DFT results

According to r2SCAN, an H atom (neighbours Zn at 1.66 Å (which has 3 O), Zn at 1.66 Å (3 O); nearest O at 2.66 and 2.76 Å) at an O vacancy holding one H (charge -1; as H on metal; the missing O was bonded to 1 In and 3 Zn; nearest metals In at 1.6 Å, In at 1.8 Å, Zn at 2.0 Å, Zn at 3.6 Å and In at 3.9 Å) in amorphous InGaZnO₄ generated with a cooling rate of 270 K/ps (remark: such values missed their lab check, which had only other elements; a learned potential made the glass; metals trap two of the electrons, and in HSE06 such forms are almost never as stable as charge +1; includes a lasting rearrangement of the glass) has a C_Q(²H) of 0.065 MHz and a quadrupolar asymmetry parameter ηQ of 0.47.